## K<sub>2</sub>NiPbO<sub>4</sub> (P2/m), FM
r²SCAN results
lattice constant a: 5.559 Å
lattice constant b: 3.326 Å
lattice constant c: 6.307 Å
density: 6.070 g/cm³
mean distance to the nearest neighbour: 2.264 Å
β of the conventional cell: 106.8 °

## ordered Cd<sub>0.4</sub>Hg<sub>0.6</sub>Te (R3m)
r²SCAN results
lattice constant a: 4.650 Å
lattice constant c: 56.80 Å
density: 6.859 g/cm³
mean distance to the nearest neighbour: 2.843 Å